Crystal  Space group  System  Method  Remark  Result
CeO  Fm-3m  (110) surface, 12.2 Å film  WC  -  density of states within about 0.2 eV of the Fermi level 2.213 states/eV per atom
Ca2Cu2AsSb  P-6m2  neutral As vacancy, 24-atom cell, from the pure elements  HSE06  doubtful: it includes the strain energy of another functional's geometry  defect formation energy 4.00 eV